DFT results

## a free-standing (100) film of 6 cation layers cut from monoclinic (P21/c) Hf0.5Zr0.5O2, Hf and Zr in alternate planes, with 1 × (O replaced by 2 F) on each face per 27 Å² cell
HSE06 on r²SCAN+rVV10 geometries results
remark: not checked against measurements; the k-mesh can miss a band edge
ionization energy averaged over both surfaces: 9.89 eV
average electron affinity (EA) of the top and bottom surfaces: 4.38 eV